Calculated properties

| crystal | symmetry | theory | result |
|---|---|---|---|
| HfCu3S4 | P-43m, no. 215 | MACE-MPA-0 (machine-learned potential) | softest optical mode frequency at q = 0 (negative if unstable) 67.52 cm-1 |
| Ga2Al2PSb3 | Cm, no. 8 | PBEsol | hole eff. mass (directional harmonic avg.) 0.135 m₀ |